FeCu2Al4 (space group R3m, rhombohedral), R3m ordered phase, 75% dissimilar pairs by PBEsol (remark: doubtful: the average over energy may be far from the value at the Fermi level itself, and can even change the other way) => density of states within about 0.4 eV of the Fermi energy 0.426 states/eV per atom
Mn2ReAl5 (space group Amm2) by AM05 => density of states within about 0.4 eV of the Fermi energy 0.584 states/eV per atom, degree of spin polarisation around E_F -8.50 %, largest local spin magnetic moment μ_spin 2.401 μB
MnNi3Ga2 (space group P-3m1, trigonal), moments aligned in the same direction by LDA => density of states within about 0.4 eV of the Fermi energy 0.625 states/eV per atom, degree of spin polarisation around E_F -24.33 %, largest local spin magnetic moment μ_spin 3.014 μB
Mo2Re2S7Se (space group P3m1, trigonal), P = 0.5 GPa by rVV10 => density of states within about 0.4 eV of the Fermi energy 0.559 states/eV per atom
BaIr2In9 (space group P6/mmm, hexagonal) by PBEsol => density of states within about 0.4 eV of the Fermi energy 0.267 states/eV per atom
ScCrO4 (space group I41/amd, tetragonal), initialized in the I41/amd phase by MS-B86bl => density of states within about 0.4 eV of the Fermi energy 0.325 states/eV per atom, degree of spin polarisation around E_F 99.90 %, largest local spin magnetic moment μ_spin 0.999 μB
Ag4Ga4Se7Te (space group P3m1, trigonal), in the In4Ga4Se7Te lattice by vdW-DF-cx => density of states within about 0.4 eV of the Fermi energy 0.698 states/eV per atom
Ba2MnSe4 (space group Fmmm, orthorhombic), uniaxial strain ε = -2% along [100] by r2SCAN (remark: not the ground state; doubtful: the average over energy may be far from the value at the Fermi level itself, and can even change the other way) => density of states within about 0.4 eV of the Fermi energy 0.661 states/eV per atom